Computed values

Crystal & Space group & Case & Method & Remark & Specific surface energy [J/m2] & experiment \\
\hline
NaCl-type HfC (001) surface & - & 13.9 Å thick layer & r²SCAN & doubtful: it includes the strain energy of another functional's geometry & 1.8 & HfC (phase not stated): mean surface energy 2.13 J/m² (1723 K, multiphase equilibrium) \\
TiWSi4 & F222 & (110) surface, 6.1 Å film & GGA-PBEsol & - & 2.7 & - \\
galena (PbS) & - & (001) facet, 14.7 Å thick layer & GGA-PBEsol & - & 0.3 & - \\
orthorhombic ordered W0.5Mo0.5 (010) surface & Cmmm, #65 & 9.0 Å thick layer & GGA-PBE & - & 3.0 & - \\